Computed values

We ran RPBE on Na2BeO2 in Ibam (compare: mixture) and found that its bandgap computed using the RPBE functional is 3.40 eV.